{"formula": "(010)-oriented InI surface", "sg": "#63", "case": "film 6.2 angstroms in thickness", "xc": "LDA", "ionisation energy [eV]": 4.77}
{"formula": "Cu", "case": "neutral C_i, 27-atom supercell, elemental reference states", "xc": "PBE", "remark": "doubtful: it includes the strain energy of another functional's geometry", "defect formation enthalpy ΔHf [eV]": 3.06}
{"formula": "Nb6SnPb", "sg": "#200", "xc": "PBEsol", "unit-cell parameter a [Å]": 5.279}
{"formula": "Ca3Zr3Sn2C2", "sg": "#115", "xc": "PBE", "density of states within about 0.4 eV of the Fermi energy [states/eV per atom]": 0.460}
{"formula": "α-TiO", "sg": "C2/m", "case": "(010) surface, 4.1 Å film", "xc": "r2SCAN", "remark": "doubtful: it includes the strain energy of another functional's geometry", "surface energy γ [J/m²]": 1.20}
{"formula": "(11-20)-oriented HfTaNb2N4 surface", "sg": "#156", "case": "film 4.5 angstroms in thickness", "xc": "PBE", "work function Φ [eV]": 3.96}
{"formula": "BAlN2", "sg": "P3m1", "case": "(11-20) surface, 7.1 Å film", "xc": "PBE+D3(BJ)", "remark": "doubtful: it includes the strain energy of another functional's geometry", "surface energy γ [J/m²]": 1.49}
{"formula": "(11-20)-oriented Zn2SeTe surface", "sg": "#156", "case": "film 10.3 angstroms in thickness", "xc": "PBE", "theoretical min. direct gap [eV]": 1.710, "experimental value": "bulk ZnSe0.5Te0.5 (alloy, F-43m): band gap 2.12 eV"}
{"formula": "PdNiSi2", "sg": "#31", "xc": "PBEsol", "atomic volume [Å³ per atom]": 13.3}
{"formula": "AlB2-type TiB2", "sg": "P6/mmm", "case": "(11-20) surface, 10.6 Å film", "xc": "r2SCAN", "density of states within about 0.2 eV of the Fermi energy [states/eV per atom]": 0.434}
{"formula": "HfZr3CN3", "sg": "Amm2", "case": "Pb substituting for Hf, 1 in 4", "xc": "PBEsol", "density of states within about 0.4 eV of the Fermi energy [states/eV per atom]": 0.278}
{"formula": "(100)-oriented ScVAlAs surface", "sg": "#31", "case": "film 5.6 angstroms in thickness", "xc": "PBEsol", "surface energy γ [J/m²]": 1.31}
{"formula": "(10-11)-oriented ThAg2 surface", "sg": "#191", "case": "film 10.3 angstroms in thickness", "xc": "PBEsol", "work function Φ [eV]": 3.60}
{"formula": "(110)-oriented TiCo surface", "sg": "#221", "case": "film 8.3 angstroms in thickness", "xc": "PBEsol", "mean nearest-neighbour distance [Å]": 2.448, "distance between the top and bottom atomic planes of the slab [Å]": 6.341, "smallest interatomic separation [Å]": 2.343}
{"formula": "In2PSb", "sg": "#160", "xc": "PBE", "formation energy from the elements [eV per atom]": -0.12}
{"formula": "Zn2Cd4Se3Te3", "sg": "#8", "xc": "PBEsol", "G_VRH [GPa]": 17.05, "aggregate Young's modulus Y (VRH) [GPa]": 45.79, "highest zone-center phonon frequency of the computed cell [cm⁻¹]": 208.5, "formation energy referenced to the P3m1 phases of Cd2SeTe and Zn2SeTe [meV per atom]": 1.543}
{"formula": "In5GaP6", "sg": "#6", "case": "Ge_In (site 1 of 5), 1-in-10 replacement", "xc": "PBEsol+D3(BJ)", "remark": "doubtful: it includes the strain energy of another functional's geometry", "ΔE_sub [eV]": 0.98}
{"formula": "InBNSb", "sg": "R3m", "xc": "LDA", "density of states within about 0.2 eV of the Fermi energy [states/eV per atom]": 0.125}
{"formula": "α-ZrNBr", "case": "freestanding sheet, 1L nanosheet", "xc": "LDA", "reciprocal of the direction-averaged inverse hole effective mass [m_0]": 0.443}
{"formula": "KAgO2", "sg": "#14", "xc": "r2SCAN", "remark": "doubtful: it includes the strain energy of another functional's geometry", "formation energy from the elements [eV per atom]": -0.69}
{"formula": "Cd2SSe", "sg": "#115", "case": "neutral S_Se, biaxially strained by +1.5% in the (001) plane, cell of 32 atoms", "xc": "PBEsol", "average nearest-neighbor outward relaxation at the defect site [Å]": -0.086, "largest host-atom relaxation distance [Å]": 0.086}
{"formula": "Mg2SeS", "sg": "P4/mmm", "xc": "PBE", "highest zone-center phonon frequency of the computed cell [cm⁻¹]": 251.1, "formation energy referenced to the Fm-3m phases of MgS and MgSe [meV per atom]": 22.46}
{"formula": "(0001)-oriented In2O3 surface", "sg": "#152", "case": "film 9.8 angstroms in thickness", "xc": "PBEsol", "ionisation energy [eV]": 6.93, "experimental value": "In2O3 (Ia-3): ionisation energy 8.15 eV"}
{"formula": "(11-20)-oriented TiWTaC3 surface", "sg": "#156", "case": "film 9.2 angstroms in thickness", "xc": "PBE", "work function Φ [eV]": 4.17}
{"formula": "ZrTiO4", "sg": "#26", "case": "neutral Va_Ti, 24-atom supercell, elemental reference states", "xc": "MACE-MPA-0 (machine-learned potential)", "remark": "doubtful", "defect formation enthalpy ΔHf [eV]": 15.36}
{"formula": "RuCoAl2", "sg": "#4", "xc": "PET-OMat-S (machine-learned potential)", "bulk elastic modulus [GPa]": 172}
{"formula": "LaI3", "sg": "#148", "xc": "LDA", "atomic volume [Å³ per atom]": 43.8}
{"formula": "(100)-oriented In4AlP4Sb surface", "sg": "#82", "case": "film 18.7 angstroms in thickness", "xc": "PBEsol", "mean nearest-neighbour distance [Å]": 2.491, "distance between the top and bottom atomic planes of the slab [Å]": 17.93, "smallest interatomic separation [Å]": 2.269}
{"formula": "(11-20)-oriented HfMoN2 surface", "sg": "#187", "case": "film 9.0 angstroms in thickness", "xc": "PBE", "density of states within about 0.2 eV of the Fermi energy [states/eV per atom]": 0.629}
{"formula": "(010)-oriented In2Sb2SeTe5 surface", "sg": "#8", "case": "film 4.3 angstroms in thickness", "xc": "PBE", "electron affinity (EA) [eV]": 3.67}
{"formula": "Pb5S4Se", "sg": "C2/m", "case": "(100) surface, 6.2 Å film", "xc": "HSE06@PBE", "remark": "doubtful: the step to a band edge, which was taken from another method's bands, may not hold here", "ionisation energy [eV]": 5.14}
{"formula": "CdHgS2", "sg": "#160", "xc": "SevenNet-0 (machine-learned potential)", "atomic volume [Å³ per atom]": 26.7}